Calculated properties

Crystal	Space group	Case	Method	Remark	Result
ordered BiOCl0.5Br0.5	P4mm	two-dimensional structure, 1 layer thick	r2SCAN+rVV10	doubtful	harmonic mean of the directional hole effective masses 1.075 mₑ
Sr3Ca4	I4/mmm	-	WC	-	density of states within about 0.2 eV of the Fermi energy 1.198 states/eV per atom
ordered Mg0.5Cd0.5Zn2P2	C2/m	-	PET-OMat-S (machine-learned potential)	-	aggregate shear-wave velocity VS 2.315 km s⁻¹; Debye temperature from elastic constants 293.7 K
(10-10)-oriented BaLaTe2 surface	R-3m	8.0 Å thick film	HSE	-	vacuum work function 3.0 eV
HfCrSi	Pnma	vanadium atom occupying a Hf lattice site, 1 out of 8	r2SCAN+rVV10	-	density of states within about 0.4 eV of the Fermi energy 0.618 states/eV per atom
MnCr2TeO8	Cmmm	(100) surface, 9.5 Å film	HLE17	not the ground state; doubtful: the run may have ended in a false, metastable or unconverged electronic or spin state	vacuum work function 7.3 eV
Zn5SSe3Te	P1	-	sX-LDA	-	calculated largest gap near EF 1.738 eV; calculated E_gap (HOMO-LUMO) 1.738 eV
BaGa4	I4/mmm	Sr atom occupying a Ba lattice site, 1 out of 5	r²SCAN	-	unit cell dimension a 4.543 Å; lattice parameter c 10.72 Å; mean distance between the dopant and its 16 nearest neighbours 3.473 Å; ΔV/V (per-atom volumes) -1.202 %
NaCaCrH6	F-43m	neutral Ca vacancy defect, periodic cell with 36 atoms	rMS-RPBEl	-	total magnetic moment per cell 10 Bohr magnetons; largest single-site spin moment (m_max) 2.462 Bohr magnetons
Ni5Ge	C2/m	(100) surface, 3.7 Å film	HSE	doubtful: the run may have ended in a false, metastable or unconverged electronic or spin state	vacuum work function 3.9 eV
Sb4SiSe4S4	Imm2	-	PBEsol+D3	-	mixing energy relative to Sb4SiSe8 and Sb4SiS8 in the F-43m structure 4.200 meV per atom
(001)-oriented Sn2Si5 surface	C2/m	slab thickness 9.2 Å, H-passivated	DFT-LDA	-	calculated lowest direct band-gap energy E_dir 0.736 eV
ZnN2H4Te	P21	neutral H vacancy defect (site 3 of 4), periodic cell with 32 atoms	GGA-PBEsol	-	total magnetic moment per cell 1 Bohr magnetons
(110)-oriented AuAg8 surface	I4/mmm	6.1 Å thick film	GGA-PBEsol	-	specific surface energy 1.2 J m⁻²
CoNi3B4	Pm	-	optPBE-vdW	-	density of states within about 0.4 eV of the Fermi energy 0.491 states/eV per atom; mixing energy relative to CoB and NiB in the Pnma structure 4.097 meV per atom
In3As2Sb	P-3m1	neutral In vacancy defect (next to 6 As), periodic cell with 24 atoms	HSE	-	density of states within about 0.4 eV of the Fermi energy 0.408 states/eV per atom